Calculated properties

Q: What does r²SCAN give for monoclinic Ba3Mg2As4 (C2/m, #12) (at a pressure of 6 GPa)?
A: The frequency of the lowest Γ-point optical mode (negative values denote imaginary frequencies) is 67.90 cm^-1.

Task: estimate the GGA-PBEsol result for Co7In (Fm-3m).
Answer: frequency of the lowest Γ-point optical mode (negative values denote imaginary frequencies) 55.90 cm^-1